GaN(0001) with three Cl for every four top Ga atoms, reaction GaBr* + Cl* + HBr(g) → GaBr2* + HCl(g) at a top Ga atom (originally bonded to 3 N and 2 Cl), lateral cell area of 1.05 nm² by rev-vdW-DF2//r²SCAN+rVV10 (remark: not checked against measurements; the polar slab has an unscreened field) => ΔE_uptake of the ligand -0.03 eV